First-principles data

Rb2SnAsH (space group P21/m)
functional: r2SCAN+rVV10
band centre from the valence band top (filled shells, As 4s): -9.94 eV
electrons per atom (filled shells, As 4p): 4.1
band centre from the valence band top (filled shells, As 4p): -1.72 eV
electrons per atom (filled shells, H 1s): 1.2
band centre from the valence band top (filled shells, H 1s): -4.58 eV

Sr3Ni2PuO9 (space group P-3m1)
functional: r2SCAN+U
volume: 12.7 Å³/atom

Co2P3O10 (space group C2/c)
functional: hybrid DFT (HSE06)
sizes of the largest moments within atomic spheres (Co): 2.84 μB

NaAgMnTe3 (space group P2_1/m)
functional: r2SCAN+rVV10
magnetisation: 0.24 T
spin polarisation at Fermi level: 41 %

CaCeY2N4 (space group P2/m)
functional: DFT (r2SCAN)
nearest neighbours (Ce–N): 2.37 Å
nearest neighbours (Y–N): 2.39 Å
nearest neighbours (Ca–N): 2.49 Å

Na3LiNiSeO6 (space group C2)
functional: hybrid DFT (HSE06)
theoretical band gap: 3.48 eV

C17H16AgClN2 (space group P-1)
functional: r2SCAN + spin-orbit coupling
valence spin splitting: 0.00 meV
valence spin splitting coefficient α: 0.00 eV Å
conduction spin splitting: 0.00 meV
conduction spin splitting coefficient α: 0.00 eV Å

Mo3Ni (space group Cmmm)
functional: DFT (r2SCAN)
absorption of a small sphere in water (400 to 700 nm): 8.9 μm²/μm³
absorption of a small sphere in water (700 to 1350 nm): 3.4 μm²/μm³